Computed values

crystal, symmetry, case, method, remark, formation enthalpy [eV]
InSb2Te4, -, "neutral vacancy on the In sublattice in a sheet, 28-atom supercell, referenced to the pure elements", WC, doubtful: it includes the strain energy of another functional's geometry, 0.45
Sn2Au3Yb2, C2/m, "neutral vacancy on the Sn sublattice (13-fold site), 42-atom supercell, referenced to the pure elements", PBEsol, -, 1.47
In5Rh, Pmma, "neutral interstitial N atom, Rh-rich limit, 24-atom supercell", vdW-DF2, doubtful: it includes the strain energy of another functional's geometry, 1.70
ZnCdSe2, R3m, "neutral Cd-on-Zn antisite (site 1 of 2), 32-atom supercell, referenced to the pure elements", PBEsol, -, 0.18
Cd2HgZn2S5, Cm, "neutral Zn vacancy (site 1 of 2), 30-atom cell, from the pure elements", r2SCAN+rVV10, -, 4.45
CaPt3B, Pm, "neutral B-on-Pt antisite (12-fold site), 30-atom cell, from the pure elements", HSE06, doubtful: it includes the strain energy of another functional's geometry, 2.59
CuNi4La, P-6m2, "neutral vacancy on the Cu sublattice, 36-atom supercell, referenced to the pure elements", PBEsol, -, 0.85
ReMoTaS6, -, "neutral vacancy on the S sublattice (next to 1 Re and 2 Ta) in a sheet, 27-atom supercell, referenced to the pure elements", vdW-DF3-opt1, -, 2.96